DFT results

[PET-OMAD, harmonic, on a structure that the potential relaxed and DFT didn't] cubic carbon in Fd-3m: transverse optical phonon frequency at the Γ point = 1279 cm^-1, ωLO(q → 0) = 1279 cm^-1 [lab value: zone-centre TO phonon 1330 cm⁻¹ (diamond, table mostly at 300 K), zone-centre LO phonon 1333 cm⁻¹ (diamond, 300 K)]
[MS2] fluorite-type lead fluoride: transverse optical phonon frequency at the Γ point = 105 cm^-1 [lab value: zone-centre TO phonon 102 cm⁻¹ (fluorite, infrared-active F1u mode)]
[PBE+D3] scheelite-type calcium tungstate (remark: the highest polar mode's): transverse optical phonon frequency at the Γ point = 775 cm^-1
[HSE06+D3] ilmenite-type cobalt titanate (remark: D3 may have made this false; the highest polar mode's): transverse optical phonon frequency at the Γ point = 712 cm^-1
[RPBE] γ-CuI in F-43m: transverse optical phonon frequency at the Γ point = 104 cm^-1 [lab value: zone-centre TO phonon 126 cm⁻¹ (zincblende, k = 0)]
[r²SCAN0] trigonal platinum diselenide in P-3m1 (remark: it relaxed far from the starting structure; the highest polar mode's): transverse optical phonon frequency at the Γ point = 248 cm^-1
[B3LYP] tetragonal strontium tungstate (remark: the highest polar mode's): transverse optical phonon frequency at the Γ point = 801 cm^-1
[BLYP] tetragonal bismuth oxyiodide in P4/nmm (remark: it relaxed far from the starting structure; the highest polar mode's): transverse optical phonon frequency at the Γ point = 434 cm^-1
[BLYP] fluorite calcium fluoride: transverse optical phonon frequency at the Γ point = 224 cm^-1 [lab value: zone-centre TO phonon 257 cm⁻¹ (fluorite, F1u mode, infrared)]
[HSE06+D3] cubic silicon pyrophosphate in Pa-3 (remark: the highest polar mode's): transverse optical phonon frequency at the Γ point = 1247 cm^-1
[revPBE] chalcostibite copper antimony disulfide (remark: the highest polar mode's): transverse optical phonon frequency at the Γ point = 313 cm^-1
[r²SCAN+rVV10] 2H-tin disulfide (remark: the highest polar mode's): transverse optical phonon frequency at the Γ point = 344 cm^-1
[revTPSS] cubic BAs in F-43m: transverse optical phonon frequency at the Γ point = 686 cm^-1 [lab value: zone-centre TO phonon 695 cm⁻¹ (zinc blende, Raman scattering)]
[BLYP] gadolinium orthoferrite (GdFeO3) (remark: the highest polar mode's): transverse optical phonon frequency at the Γ point = 485 cm^-1
[BLYP] tiemannite (mercury selenide): transverse optical phonon frequency at the Γ point = 96.3 cm^-1 [lab value: zone-centre TO phonon 121 cm⁻¹ (cubic)]
[DFT-LDA] rock-salt NaCl in Fm-3m: transverse optical phonon frequency at the Γ point = 189 cm^-1 [lab value: zone-centre TO phonon 164 cm⁻¹ (approximate, single infrared absorption band)]
[DFT (PBEsol)] rock-salt strontium oxide: transverse optical phonon frequency at the Γ point = 203 cm^-1 [lab value: zone-centre TO phonon 227 cm⁻¹]
[DFT-LDA] xenotime erbium phosphate (remark: the highest polar mode's): transverse optical phonon frequency at the Γ point = 1069 cm^-1
[BLYP] cubic cobalt(II,III) oxide (remark: the highest polar mode's): transverse optical phonon frequency at the Γ point = 567 cm^-1
[PET-OMat, harmonic, on a structure that the potential relaxed and DFT didn't] NiO in Fm-3m: transverse optical phonon frequency at the Γ point = 329 cm^-1 [lab value: zone-centre TO phonon 401 cm⁻¹ (NaCl type)]
[revPBE+D3] rhombohedral manganese bismuth telluride in R-3m (remark: D3 may have made this false; the highest polar mode's): transverse optical phonon frequency at the Γ point = 156 cm^-1
[revPBE+D3] CdSiP2 in I-42d (remark: the highest polar mode's): transverse optical phonon frequency at the Γ point = 502 cm^-1
[r²SCANh] Ruddlesden-Popper strontium orthotitanate in I4/mmm (remark: the highest polar mode's): transverse optical phonon frequency at the Γ point = 552 cm^-1
[HSE06 hybrid DFT] rock-salt MnO in Fm-3m: transverse optical phonon frequency at the Γ point = 247 cm^-1 [lab value: zone-centre TO phonon 262 cm⁻¹ (rocksalt, 298 K, IR reflectance)]
[r²SCAN+D4] B1 magnesium oxide: transverse optical phonon frequency at the Γ point = 405 cm^-1 [lab value: zone-centre TO phonon 398 cm⁻¹ (rock-salt)]
[DFT (PBEsol)] scheelite-type CaMoO4 in I41/a (remark: the highest polar mode's): transverse optical phonon frequency at the Γ point = 788 cm^-1
[r²SCANh] orthorhombic potassium thioantimonate in Cmc21 (remark: the highest polar mode's): transverse optical phonon frequency at the Γ point = 383 cm^-1
[DFT (PBE)] ceria (CeO2) in Fm-3m: transverse optical phonon frequency at the Γ point = 254 cm^-1 [lab value: zone-centre TO phonon 274 cm⁻¹ (fluorite)]
[DFT (PBEsol)] pyrophanite (MnTiO3) in R-3 (remark: the highest polar mode's): transverse optical phonon frequency at the Γ point = 629 cm^-1
[vdW-DF2] galena (lead sulfide) (remark: negative for an imaginary frequency, though too near zero to be told from a real one): transverse optical phonon frequency at the Γ point = -18.9 cm^-1 [lab value: zone-centre TO phonon 65 cm⁻¹ (cubic)]
[r²SCAN0] orthorhombic neodymium gallate in Pnma (remark: the highest polar mode's): transverse optical phonon frequency at the Γ point = 625 cm^-1
[HSE06 hybrid DFT] trigonal bismuth telluroiodide in P3m1 (remark: the highest polar mode's): transverse optical phonon frequency at the Γ point = 153 cm^-1